First-principles data

La7LuO28Si8 (P1) / HSE06 / calculated bandgap 6.2 eV
Cl4Cs2O2Ru (I4/mmm), (100)-oriented surface, 7.2 Å slab / HISS+SOC / calculated bandgap 4.0 eV
CoPtNi3 intermetallic (R3m), (11-20)-oriented surface, 3.9 Å slab / HSEsol / calculated bandgap 0.0 eV
ZrCoC (P-62m), (10-10) surface, 20.6 Å film / LDA / calculated bandgap 0.0 eV
NiAu2Zn2, (001) film, about 11 Å thick (on the ordered crystal's own axes) / PBEsol / calculated bandgap 0.0 eV
gallium tin antimonide (GaSn2Sb) (I-42d), (110)-oriented surface, 11.2 Å slab / HSE06 / calculated bandgap 0.0 eV
Pd2Al intermetallic (I4/mmm), (001)-oriented surface, 14.8 Å slab / HSE06 / calculated bandgap 0.0 eV
Ge2NSc2Ti2 (I4/mmm), (100)-oriented surface, 10.0 Å slab / HSE06 / calculated bandgap 0.0 eV
silver manganese selenide (AgMnSe2) (P-3m1), (11-20)-oriented surface, 7.5 Å slab / PBEsol / calculated bandgap 0.0 eV
yttrium lutetium oxide (YLuO3) (R-3), (0001)-oriented surface, 5.0 Å slab / PBEsol / calculated bandgap 2.0 eV
lithium indium bismuth sulfide (LiIn2BiS2) (I-4m2) / HSE06 / calculated bandgap 0.0 eV
hafnium copper telluride (Hf6CuTe2), slab cut parallel to the (10-10) plane, roughly 13 angstroms thick, using the ordered phase's crystallographic axes / HSE06 / calculated bandgap 0.0 eV